Calculated properties

Formula & System & Method & Remark & Shortest Ag–S bond length for 6-coordinate Ag [Å] & Maximum Ag–S bond length for Ag with coordination number 6 [Å] & Shortest Sc–S bond length for 6-coordinate Sc [Å] & Maximum Sc–S bond length for Sc with coordination number 6 [Å] \\
\hline
AgScP2S6 monolayer with the CuInP2S6 prototype structure & relaxed from a polar start, dipole pointing up & r2SCAN+rVV10 & not checked against measurements; it has no polar well & 2.78 & 2.79 & 2.60 & 2.61 \\